Calculated properties

Within PBEsol, a (101) slab of MgSc2Ge2 (No. 127) (12.0-Å-thick slab) is found to have a surface energy γ of 1.6 J m⁻².
Within LDA, the (110) surface of Al2GeSe (I-42d) (10.1 Å film) (remark: doubtful: it includes the strain energy of another functional's geometry) is found to have a surface energy γ of 0.8 J m⁻².
A (100) slab of Ti5Cu (No. 65) (4.0-Å-thick slab) was studied in TM (remark: doubtful: it includes the strain energy of another functional's geometry), where its surface energy γ equals 2.0 J m⁻².
Within r²SCAN-L, a (100) slab of Y2Ni2Ga (No. 71) (8.3-Å-thick slab) (remark: doubtful: it includes the strain energy of another functional's geometry) is found to have a surface energy γ of 1.4 J m⁻².
Within r²SCAN+rVV10, a (100) slab of AgCu2Al (No. 59) (4.3-Å-thick slab) is found to have a surface energy γ of 1.4 J m⁻².
Within MACE-MPA-0 (machine-learned potential), a (11-20) slab of ScMoO2 (No. 166) (6.0-Å-thick slab) is found to have a surface energy γ of 0.7 J m⁻².
A (101) slab of Zr2Ge (No. 140) (4.2-Å-thick slab) was studied in PET-MAD-S 1.6 (machine-learned potential), where its surface energy γ equals 1.8 J m⁻².
Within PBEsol, a (0001) slab of Fr3As (No. 194) (22.7-Å-thick slab) is found to have a surface energy γ of 0.1 J m⁻².
A (11-20) slab of ZrAuGa (No. 186) (8.7-Å-thick slab) was studied in PET-OMat-S (machine-learned potential), where its surface energy γ equals 1.6 J m⁻².
Within r2SCAN, a (101) slab of TaNb9 (No. 123) (9.6-Å-thick slab) is found to have a surface energy γ of 2.5 J m⁻².
Within PET-OMat-S (machine-learned potential), the (010) surface of CaAgGe2 (P21/m) (8.5 Å film) is found to have a surface energy γ of 0.6 J m⁻².
A (001) slab of Al2MoO6 (No. 136) (8.6-Å-thick slab) was studied in HSE06, where its surface energy γ equals 1.4 J m⁻².
Within r2SCAN, a (100) slab of RhNiP (No. 129) (8.7-Å-thick slab) is found to have a surface energy γ of 1.9 J m⁻².
The (101) surface of RbCaCl3 (P4/mbm) (6.5 Å film) was studied in HSE06, where its surface energy γ equals 0.2 J m⁻².
A (101) slab of Mn2Co4Ga2C (No. 139) (4.2-Å-thick slab) was studied in r2SCAN (remark: doubtful), where its surface energy γ equals 1.9 J m⁻².
Within r2SCAN, a (101) slab of BaZnSe2 (No. 84) (12.8-Å-thick slab) is found to have a surface energy γ of 0.3 J m⁻².
Within MACE-MPA-0 (machine-learned potential), a (110) slab of RhCu4Al5 (No. 83) (9.3-Å-thick slab) is found to have a surface energy γ of 1.4 J m⁻².
Within optB88-vdW, a (010) slab of Ba3Ge4 (No. 71) (7.5-Å-thick slab) (remark: doubtful: it includes the strain energy of another functional's geometry) is found to have a surface energy γ of 0.9 J m⁻².
Within PBEsol, the (10-10) surface of CaPt2 (P63/mmc) (13.9 Å film) is found to have a surface energy γ of 1.4 J m⁻².
Within SevenNet-l3i5 (machine-learned potential), a (010) slab of PdCo3SiGe3 (No. 8) (5.4-Å-thick slab) (remark: doubtful: the cell's symmetry or starting geometry may have kept it from a lower structure) is found to have a surface energy γ of 1.2 J m⁻².
The (001) surface of LiAlSi2O6 (C2/c) (7.4 Å film) was studied in r2SCAN, where its surface energy γ equals 1.7 J m⁻².
Within r²SCAN+SOC, a (100) slab of Y3Pt (No. 62) (3.5-Å-thick slab) (remark: doubtful: it includes the strain energy of another functional's geometry) is found to have a surface energy γ of 1.2 J m⁻².
The (010) surface of TiMo3 (P21/m) (6.6 Å film) was studied in vdW-DF2 (remark: doubtful: it includes the strain energy of another functional's geometry), where its surface energy γ equals 2.2 J m⁻².
A (100) slab of YZrAs (No. 139) (8.1-Å-thick slab) was studied in PBEsol, where its surface energy γ equals 1.6 J m⁻².
Within EAM (force field), a (010) slab of PtNiCu6 (No. 12) (5.5-Å-thick slab) is found to have a surface energy γ of 1.8 J m⁻².
Within PBEsol, a (110) slab of Y2RuNi (No. 225) (7.1-Å-thick slab) is found to have a surface energy γ of 1.5 J m⁻².
Within EAM (force field), a (110) slab of FeNiCu2 (No. 99) (5.3-Å-thick slab) is found to have a surface energy γ of 1.6 J m⁻².
Within HSE06, a (110) slab of potassium hexabromoosmate (No. 12) (5.9-Å-thick slab) is found to have a surface energy γ of 0.0 J m⁻².
A (11-20) slab of Rh2Co5 (No. 166) (6.4-Å-thick slab) was studied in SevenNet-l3i5 (machine-learned potential), where its surface energy γ equals 2.4 J m⁻².
Within HSE06, a (11-20) slab of CaTlSbCl6 (No. 149) (7.0-Å-thick slab) is found to have a surface energy γ of 0.1 J m⁻².
A (010) slab of MgCdS2 (No. 33) (8.1-Å-thick slab) was studied in PET-OMAD-S (machine-learned potential), where its surface energy γ equals 0.5 J m⁻².
A (110) slab of PdNi3 (No. 123) (7.3-Å-thick slab) was studied in MEAM (force field), where its surface energy γ equals 1.8 J m⁻².